Calculations on H(ads) on Rh(211) carrying 1.7 preadsorbed hfac ligands per square nanometre (1.78 nm² cell, hfac: hexafluoroacetylacetonate) with r2SCAN+rVV10//rev-vdW-DF2 (remark: the same calculation in rev-vdW-DF2 missed its lab check on clean surfaces; the layer has a lower arrangement that the search missed; the search may have missed a lower arrangement of the layer; the slab's lower magnetic state isn't used) yield a reaction energy of formation from gaseous H2 of -0.64 eV.

With rev-vdW-DF2, we obtain for CC(O)O adsorbed on Ru(10-15) precovered with 14.8 O per nm² (1.35 nm² cell) (remark: this method missed its lab check on clean surfaces; the layer rearranges into a higher form than its reference, and a lower one may exist; the search may have missed a lower arrangement of the layer) a ΔE_f (vs. CH4(g), H2O(g), H2(g)) of 5.49 eV and an adsorption energy relative to that on the clean surface (positive = destabilized) of 3.74 eV.